First-principles data

[HSE06] C on O's site with added H near the interface of amorphous HfO2 on amorphous InGaZnO4, 0.9 Å into the amorphous InGaZnO4 from interface 1 (remark: one site in one model; includes a wider rearrangement of the stack; its depth differs with its charge; the passivant doesn't stay bonded at the defect; not checked against measurements): binding energy (positive if bound) relative to interstitial H 5.8 Å into the amorphous InGaZnO4 (Fermi level at the VBM of amorphous InGaZnO4) = -0.55 eV, binding energy (positive if bound) relative to interstitial H 5.8 Å into the amorphous InGaZnO4 (Fermi level at mid-gap of amorphous InGaZnO4) = -0.55 eV